Simulation summary

La<sub>2</sub>PdTe<sub>3</sub> (space group Pnma, no. 62)
functional: r²SCAN+rVV10
mean Bader charge (La): 1.69 e
mean Bader charge (Pd): -0.54 e
mean Bader charge (Te): -0.95 e

Pt<sub>3</sub>Y<sub>2</sub>Zn<sub>5</sub> (space group Cmc2<sub>1</sub>, no. 36)
functional: DFT-r2SCAN
formation energy: -0.77 eV per atom

MgCdSe2 (space group P3m1)
functional: r²SCAN with spin–orbit coupling
valence split off energy: 0.37 eV
valence spin splitting: 0.00 meV
conduction spin splitting: 0.00 meV
conduction spin splitting coefficient α: 0.19 eV Å

K<sub>2</sub>NpSe<sub>6</sub>Sm<sub>2</sub> (space group C2/m, no. 12)
functional: r²SCAN+rVV10
remark: 4f levels left out
calculated band gap: 1.44 eV

CaYZn<sub>4</sub> (space group Immm, no. 71)
functional: DFT-r2SCAN
interband ε2 (3 eV): 4.2
interband ε2 (5 eV): 7.5

AuHf<sub>2</sub> (space group I4/mmm, no. 139)
functional: DFT-r2SCAN
reflectance (450 nm): 48 %
reflectance (550 nm): 51 %
reflectance (633 nm): 53 %
reflectance (650 nm): 53 %

PPdY (space group P6<sub>3</sub>/mmc, no. 194)
functional: DFT-r2SCAN
elastic constant (C11): 226 GPa
elastic constant (C12): 118 GPa
elastic constant (C13): 76.9 GPa
elastic constant (C33): 149 GPa
elastic constant (C44): 44.1 GPa

Fe<sub>3</sub>InRh<sub>4</sub> (space group P4/mmm, no. 123)
functional: DFT-r2SCAN
nearest neighbours (Fe–Rh): 2.59 Å
nearest neighbours (Rh–In): 2.70 Å